First-principles data

clean Mo(110), reacted GaEt3 (split into C4H10Ga (on Mo) and C2H5 (on Mo)), coverage 0.89 × 10¹⁴ cm⁻² / r2SCAN on r2SCAN+rVV10 geometries (remark: other products may be lower) / Φ (with adsorbate): 3.80 eV